{"formula": "bond-breaking step that turns adsorbed HN(CH3)2 into adsorbed N(CH3)2 plus hydrogen adatom on Si/Ti-terminated Ti5Si3(0001)", "xc": "RPBE//rev-vdW-DF2", "remark": "not checked against measurements; the program warned about an electronic state", "reaction energy (each species adsorbed separately) [eV]": -1.07}
{"formula": "(100)-oriented Si0.5Ge0.5 with a 2×1 surface whose dimer atoms each carry one Cl", "case": "etch step (*Si)2(*SiCl)GeCl + HCl(g) → (*Si)(*SiCl)GeCl2 + *SiH (HCl breaking the Ge-Si back bond), 1.22 nm² slab cell, reaction at the Ge with starting bonds of 2.16 Å to Cl and 2.40, 2.41 and 2.46 Å to Si, of which the 2.41 Å one is cleaved", "xc": "r²SCAN+rVV10", "remark": "one random arrangement of the alloy", "zero-point correction to the activation barrier (from the adsorbed state) [eV]": -0.09, "zero-point correction to the transition-state energy (relative to the separated reactants) [eV]": -0.06, "zero-point correction to the adsorption energy before reaction [eV]": 0.02, "zero-point correction to the reaction energy (from the separated reactants to the product) [eV]": 0.06}
{"formula": "amorphous InGaZnO4 surface model (OH coverage = 6.9 nm⁻²)", "case": "band of the In-O stretch of OH bonded to Al and In (mixed with the skeletal bend at Al bonded to two C and two O; one mode per cell) at the reacting site after the step O-H* + AlMe3 → O-AlMe2* + CH4, computational cell 1.2 nm² in area", "xc": "PBEsol", "remark": "not checked against measurements; one small patch, and a learned potential made the glass; the product may have lower forms", "infrared intensity (per cell, field normal to the surface) [km/mol]": 0.6}
{"formula": "AlTi", "sg": "P4/mmm", "case": "Cl_i, lowest-energy site, Cl coordinated by 1 Al and 4 Ti, host Al atoms pushed off their lattice sites, referenced to Cl2 gas", "xc": "RPBE on rescaled r²SCAN geometries", "remark": "not checked against measurements; run without spin, though r2SCAN would give the crystal moments", "solution energy (without zero-point energy) [eV]": 2.30, "solution energy (with zero-point energy from r2SCAN) [eV]": 2.35}
{"formula": "4H-SiC", "case": "native C interstitial neighboring a vanadium-for-Si substitution, 4H polytype, charge 0, spin 1/2, on the quasi-cubic site of Si, about Cs symmetry, nucleus: Si with 4 C at 1.84 to 1.90 Å, 3.13 Å from the atom with the most spin, mean of 2 alike", "xc": "DD-PBE0 on HSE06 geometries", "remark": "the isotropic part lacks core polarization", "isotropic ²⁹Si hyperfine coupling a [MHz]": -15.6, "axial ²⁹Si hyperfine coupling b (A∥ = a + 2b) [MHz]": -0.78}
{"formula": "MgZnO2(Pmc21):Zr_Mg 6.25%, 1.3×10²¹ cm⁻³", "case": "neutral dopants arranged periodically in an ordered alloy, fixed undoped r2SCAN cell, without spin-orbit interaction", "xc": "TASK on r²SCAN geometries", "remark": "not checked against measurements", "Fermi level above the conduction band edge (undoped host with as many electrons in rigid bands) [eV]": 1.484, "density of states at the Fermi level (undoped host with as many electrons in rigid bands) [per eV per cm³]": 3.4e+21}
{"formula": "OH- and H-passivated Ge(100)-2×1 (one of each per dimer, OH lining one side of the row and H the other)", "case": "surface O atom (bonded to Ge, and to Si of the adsorbate; level with the adsorbate-free surface's top heavy atom) beside the adsorbed product of the step O-H* + SiH2(NEt2)2 → O-SiH2(NEt2)* + HNEt2, θ = 0.78 nm⁻²", "xc": "r²SCAN+rVV10", "remark": "the product may have lower forms", "bond length O-Ge [Å]": 1.80, "bond length O-Si (to the adsorbate) [Å]": 1.62}
{"formula": "germanium dangling bond with two Ge neighbors and one O neighbor, near the interface between Ge(001) and Al2O3", "case": "0.3 Å into the Ge from interface 2, the lower (001) face of Ge against Al2O3, total charge 0, reaction: Ge-H + HF → Ge-F + H2", "xc": "r²SCAN+rVV10", "remark": "one path at one site in one model; the products have a lower arrangement; not checked against measurements", "reverse barrier [eV]": 0.62}
{"formula": "α-AlF3(01-12) at its sixfold-coordinated site", "case": "ligand transfer F* + Si(CH3)3(NMe2) → NMe2* + SiF(CH3)3, which hands NMe2 to a top Al atom (originally bonded to 6 F), periodic surface cell, 1.92 nm² in area", "xc": "r²SCAN+rVV10", "Bader charge of the reacting Al atom at the transition state [e]": 2.63, "Bader charge of the reacting F atom at the transition state [e]": -0.91, "Bader charge of the reacting Si atom at the transition state [e]": 2.90, "Bader charge of the reacting N atom at the transition state [e]": -1.35}
{"formula": "diffusion of Ta along the coincidence interface between Rh(111) and Ti-terminated TiN(111)", "case": "lattices matched 16:13 by surface cells, in-plane rotation 13.9°, TiN lattice strained to fit by -0.4% and -0.4%", "xc": "r2SCAN", "remark": "this method missed its lab check; an idealized interface; metastable, as the host can rebuild around the defect", "migration barrier of the pair of substitutional Ta and a vacancy on Rh sites (along [-101]) [eV]": 1.99, "migration barrier of the pair of substitutional Ta and a vacancy on Rh sites (along [1-21]) [eV]": 1.99}
{"formula": "hydroxylated rutile SnO2(110), with 4.7 terminal OH and 4.7 bridging OH per nm², after replacing 7.0 OH per nm² by Br", "case": "reaction OH(surface) + 1/2 Br2(g) → Br(surface) + 1/2 O2(g) + 1/2 H2(g), 1.29 nm² cell", "xc": "r²SCAN+rVV10", "remark": "not checked against measurements; sensitive to the slab's thickness", "mean reaction energy (from zero up to this coverage) [eV]": 1.82}
{"formula": "substrate-free brookite-type TiO2 film ((001) orientation, 6 cation layers)", "case": "(a, b, c) = (9.2, 5.4, 5.1) Å for indexing, 2:1 Cl-for-O exchange on both faces, 1 O replaced per face per 50 Å² cell", "xc": "r²SCAN+rVV10", "remark": "not checked against measurements; these methods wrongly put other TiO2 phases below rutile", "energy relative to the bulk rutile (P42/mnm) phase and free HCl and H2O at 0 K [meV per cation]": 187.5, "energy of the crystal that it was cut from relative to the bulk rutile (P42/mnm) phase [meV per cation]": -15.8}